First-principles data

a BaTiF6(11-20) slab (R-3m) (film thickness 14.8 Å) was studied in HSE06 hybrid DFT, where its surface energy equals 0.18 J/m2.
a GaAlNSb(010) slab (Cc) (film thickness 11.2 Å) was studied in DFT-LDA (remark: doubtful: it includes the strain energy of another functional's geometry), where its surface energy equals 0.75 J/m2.
Within EAM (force field), a Fe3Pt4Ni2(100) slab (C2/m) (film thickness 7.8 Å) is found to have a surface energy of 2.59 J/m2.
an IrCo2Ag(11-20) slab (R-3m) (film thickness 5.3 Å) was studied in PET-OMat-S (machine-learned potential), where its surface energy equals 1.80 J/m2.
Within DFT (PBEsol), a MoCr8(101) slab (I4/mmm) (film thickness 5.4 Å) is found to have a surface energy of 3.78 J/m2.
a SrPdSb(100) slab (I41md) (film thickness 11.2 Å) was studied in r2SCAN meta-GGA, where its surface energy equals 0.93 J/m2.
a Cs2PdAuO4(010) slab (Amm2) (film thickness 5.2 Å) was studied in r2SCAN+D3(BJ), where its surface energy equals 0.22 J/m2.
a LiAs(001) slab (P21/c) (film thickness 9.4 Å) was studied in DFT-LDA, where its surface energy equals 0.39 J/m2.
Within r2SCAN meta-GGA, a Sr3Au2Ga4(110) slab (C2/m) (film thickness 8.3 Å) is found to have a surface energy of 0.85 J/m2.
Within DFT (PBEsol), a perovskite MnTiO3(100) slab (film thickness 10.6 Å) (remark: not the ground state) is found to have a surface energy of 0.97 J/m2.
Within DFT (PBEsol), an In2ZrF6(010) slab (C2/m) (film thickness 3.9 Å) is found to have a surface energy of 0.16 J/m2.
a K2OsO2Cl4(101) slab (I4/mmm) (film thickness 21.7 Å) was studied in DFT-LDA (remark: doubtful: it includes the strain energy of another functional's geometry), where its surface energy equals 0.14 J/m2.
Within HSE06 hybrid DFT, a Rb2CuVS4(010) slab (Fddd) (film thickness 9.9 Å) is found to have a surface energy of 0.26 J/m2.
a Ta3NbMn2(101) slab (P4/mmm) (film thickness 11.7 Å) was studied in DFT-LDA (remark: doubtful: it includes the strain energy of another functional's geometry), where its surface energy equals 3.49 J/m2.
a Pt6Ge3Si(010) slab (Amm2) (film thickness 5.2 Å) was studied in HSE03 (remark: doubtful: it includes the strain energy of another functional's geometry), where its surface energy equals 1.24 J/m2.
a MnGeO3(001) slab (C2/c) (film thickness 10.3 Å) was studied in HSE06 hybrid DFT (remark: not the ground state), where its surface energy equals 0.98 J/m2.